| formula | space group | system | method | remark | result |
|---|---|---|---|---|---|
| LaN₂ | C2/c | - | BLYP | - | calculated bandgap 0.00 eV |
| Ba6Sr2MgCa3 | Imm2 | +0.75% uniaxial strain along [100] | PET-MAD-S 1.6 (machine-learned potential) | - | average volume per atom 52.7 Å³ per atom |
| Ga₄PAsSb₂ | Amm2 | - | GGA-PBEsol | - | average volume per atom 24.8 Å³ per atom |
| Au₃Zn | Cmmm | on the lattice of Au3Ag | GGA-PBEsol | doubtful | mean carrier speed at the Fermi energy 10.27 10⁵ m/s |
| CuZnIn₂ | P6₃/mmc | - | GGA-PBEsol | - | D(E) averaged from about 0.2 eV below to about 0.2 eV above E_F 0.344 states/eV per atom |
| BaMnN₃ | Cmcm | - | PBEsol+DMFT | - | maximum long-time d-shell magnetic moment in the paramagnetic phase 0.330 Bohr magnetons; highest instantaneous on-site magnetic moment of the d electrons 1.944 Bohr magnetons; mass enhancement factor 1.327 |
| TiBiS2 | P-6m2 | - | r²SCAN | - | D(E) averaged from about 0.2 eV below to about 0.2 eV above E_F 0.279 states/eV per atom; mean carrier speed at the Fermi energy 7.151 10⁵ m/s; spin polarization around the Fermi energy 3.81 %; largest local magnetic moment (spin contribution) 0.696 Bohr magnetons |
| Ba₂Lu₂AgAuSe₂Te₄ | Amm2 | - | PET-OMAD-S (machine-learned potential) | - | average volume per atom 28.6 Å³ per atom |
| Nb₅C₂N₃ | P6̄m2 | - | HSE | - | average volume per atom 10.9 Å³ per atom |
| BaLaCuO₄ | I4mm | +2% biaxial strain in the (001) plane | r²SCAN | - | D(E) averaged from about 0.2 eV below to about 0.2 eV above E_F 0.234 states/eV per atom; ΔE vs. the undeformed cell 5.335 meV per atom; average in-plane stress (tensile positive) 3.149 GPa |
| Cu₂HgSiSTe₂Se | Cm | +3.6% shear strain between [001] and [010] | PET-OMat-S (machine-learned potential) | - | lowest zone-centre optic mode frequency (negative when imaginary) 20.34 cm^-1 |
| β-gold monoselenide | - | +1% uniaxial strain along [001] | HSE06+D3(BJ) | - | ΔE vs. the undeformed cell 0.212 meV per atom; uniaxial stress σ (positive in tension) 0.288 GPa |
| TiMoP2 | P-3m1 | - | HISS | - | average volume per atom 14.2 Å³ per atom |
| Be2Al2Si2P3N3 | P1 | - | r2SCAN+D3(BJ) | - | electron band mass 0.46 m₀ |
| BaSrH₃Br | C2/m | - | optPBE-vdW | - | formation energy per atom -1.14 eV atom⁻¹ |
| RbYSSe | R3m | - | GGA-PBEsol | - | formation energy per atom -1.84 eV atom⁻¹ |